Calculated properties

Compound  Symmetry  System  Method  Remark  Effective mass of electrons [m0]  measured
MgCd3Zn2Se6  No. 156  -  WC  -  0.09  -
MgHgZn2Te4  No. 40  -  LDA  -  0.05  -
SnSe  No. 11  under uniaxial strain of -3% in the [100] direction  SOGGA  doubtful: the gap is so narrow that the bands may be inverted  0.20  -
AgAs2BiSe6  -  2D sheet  LDA  -  0.10  -
C12H12N2Te2  No. 2  under uniaxial strain of +1.5% in the [001] direction  rVV10  -  0.92  -
Ga4Se3S  No. 186  under uniaxial strain of -2.4% in the [1-100] direction  EV93  -  0.48  -
BiAsS3  R3m  -  rVV10  -  0.29  -
Na2LiWO3H3  No. 146  -  HLE16  -  3.75  -
C5FeO5  No. 15  at 3 GPa  LDA+U  -  3.29  -
Hf2ZrTiO8  No. 12  -  HSE06  -  1.08  -
Sn2GeSiO8  No. 82  -  MS2  -  0.22  -
In3Ga2Sb4As  No. 119  -  MGGAC  -  0.07  -
Cu2O  No. 224  [110]–[001] shear strain: +2.25%  r2SCAN  -  0.94  unstrained Cu2O (Pn-3m): electron mass = 0.98 m_e
CO2  Pbcn  at 2 GPa  HISS  -  0.73  -
Li2CdTe2  P21/m  -  vdW-DF3-opt1  -  0.30  -
LaInSeTe  No. 160  -  TPSS  -  0.78  -